First-principles data

| compound | symmetry | theory | ρ [g/cm^3] | energy above the lowest-energy combination of other phases [meV per atom] | energy of cohesion [eV atom⁻¹] |
|---|---|---|---|---|---|
| NaTaMoO$_6$ | R3, rhombohedral | r2SCAN | 5.77 | 58 | 6.02 |
| InGeTe3 | P-31m | r²SCAN+rVV10 | 5.94 | -27 | 3.11 |